DFT results

BiHf6Pt (#200), Zn_Pt defect, 1 in 4 by DFT (PBEsol) -> density of states within about 0.4 eV of the Fermi energy 0.791 states/eV per atom
K2PdSe2 (#71), Se_Pd⁰ defect, 35-atom cell by hybrid DFT (HSE06) -> avg. 1NN radial relaxation around the defect (+ outward, − inward) 0.174 angstrom, maximum atomic displacement in the host lattice 0.176 angstrom
(100) Ba2CaS3 surface (#71), 8.6 Å film by DFT (r2SCAN) -> theoretical lowest direct band-gap energy E_dir 2.674 eV
Mg3ZnAl3Ge2 (P-62m), (10-10) surface, 17.5 Å film by DFT-LDA -> work function φ 3.68 eV
AuSbTe (#12) by DFT (PBEsol) -> cell volume per atom 26.0 Å^3/atom
cubic strontium titanate (#221), Lu_Sr defect, 1 in 8 by vdW-DF-cx -> theoretical largest spacing between adjacent energy levels near the Fermi level 2.035 eV, theoretical gap between the highest occupied and lowest unoccupied levels 0.000 eV [observed: undoped SrTiO3 (Pm-3m): band gap 3.2 eV (298 K)]
NbTa3W4 (#47), Ti_Nb defect, 1 in 4 by DFT (r2SCAN) -> unit-cell edge length a 3.223 angstrom, lattice constant b 4.556 angstrom, unit cell dimension c 9.121 angstrom, average distance from the dopant site to its 8 nearest neighbors 2.790 angstrom, change in average atomic volume -0.284 %
(001) AuSn2 surface (#15), 6.4 Å film by DFT (r2SCAN) -> work function φ 4.40 eV
FeNi, (110)-oriented film, about 9 Å thick ({100} on the underlying cubic axes), with Cu for the outermost Fe by vdW-DF-cx -> work function φ 4.67 eV
Ba3Pd4Zn4 (#121), In_Zn defect, 1 in 12 by hybrid DFT (HSE06) -> density of states within about 0.4 eV of the Fermi energy 0.460 states/eV per atom
Mn2O7PV (#8) by DFT (r2SCAN) -> theoretical largest spacing between adjacent energy levels near the Fermi level 0.827 eV, theoretical gap between the highest occupied and lowest unoccupied levels 0.827 eV
Te6Zr5 (#164), Cl_Te defect (site 1 of 3), 1 in 18 by DFT-LDA (remark: doubtful: it includes the strain energy of another functional's geometry) -> substitution energy E_sub -0.35 eV
Fr3KBr2Cl2 (Cmmm) by hybrid DFT (HSE06) -> formation enthalpy -1.93 eV/atom
LuFe4Cu3O12 (Im-3), neutral Fe vacancy, 40-atom cell by r2SCAN+rVV10 -> density of states within about 0.4 eV of the Fermi energy 0.234 states/eV per atom, spin polarization near EF -19.10 %, total spin moment ms of the cell 21.1 Bohr magnetons, largest on-site spin moment 3.735 Bohr magnetons
CoLi17O18 (#160), far pair by WC (remark: doubtful: it includes the strain energy of another functional's geometry) -> pair interaction energy E_int (negative values indicate attraction) -4.333 eV
Cu2O4SnZn (#12), V_Sn⁰ defect, 32-atom cell by DFT (PBEsol) -> total spin moment ms of the cell 4 Bohr magnetons, largest on-site spin moment 0.318 Bohr magnetons
CdS (Pmmn), (010) surface, 12.7 Å film by DFT-LDA -> EA 4.76 eV [observed: CdS (P63mc): electron affinity 4.5 eV (approximate value)]
HfRh2Zn (Fm-3m), neutral Zn vacancy, 32-atom cell by r2SCAN+SOC -> density of states within about 0.4 eV of the Fermi energy 0.229 states/eV per atom
(100) NbRh5 surface (#65), 3.8 Å film by HISS -> theoretical band gap 0.00 eV
Ca2Ni2Zn (#71), Ca_Zn⁰ defect, 40-atom cell by DFT (r2SCAN) -> avg. 1NN radial relaxation around the defect (+ outward, − inward) 0.252 angstrom, maximum atomic displacement in the host lattice 0.273 angstrom
CuLa2Pd2 (#12), Zn_Cu defect, 1 in 6 by DFT (r2SCAN) -> substitution energy E_sub -0.57 eV
(010) La2MgO6Rh surface (#14), 5.6 Å film by DFT (r2SCAN) -> net magnetization 0.10 μ_B/atom
2H-TaSe2 (P63/mmc), Sn substituting for Se, 1 in 16 by BEEF-vdW -> density of states within about 0.4 eV of the Fermi energy 0.644 states/eV per atom
Ba4Nb2O9 (P63/m) by DFT (PBEsol) -> theoretical largest spacing between adjacent energy levels near the Fermi level 3.706 eV, theoretical gap between the highest occupied and lowest unoccupied levels 3.706 eV
A15 niobium-germanium (#223) by vdW-DF2 -> density of states within about 0.4 eV of the Fermi energy 1.205 states/eV per atom
In3NP2 (I-4m2), O substituting for P, 1 in 10 by DFT-LDA (remark: doubtful: it includes the strain energy of another functional's geometry) -> substitution energy E_sub -2.26 eV
AuBiSe3Sr (#11) by LMBJ -> theoretical gap between the highest occupied and lowest unoccupied levels 0.000 eV
Cr2O3, (010) film, about 8 Å thick, with Mn for the outermost Cr by DFT (r2SCAN) -> density of states within about 0.2 eV of the Fermi energy 0.202 states/eV per atom, spin polarization near EF 100 %, largest on-site spin moment 3.850 Bohr magnetons
AuInSb (#216), V_Sb⁰ defect, 48-atom cell by DFT (PBEsol) -> density of states within about 0.4 eV of the Fermi energy 0.484 states/eV per atom
Mg3Pt4Zn (#12), In_Zn defect, 1 in 4 by r2SCAN+SOC (remark: doubtful) -> density of states within about 0.4 eV of the Fermi energy 0.238 states/eV per atom
(0001) IrNi3Pt3 surface (#148), 8.6 Å film by DFT (PBEsol) -> surface energy 1.99 J m⁻²
Fr3RbCuAg3 (Fmmm) by PET-MAD-S 1.6 (machine-learned potential) -> cell volume per atom 43.1 Å^3/atom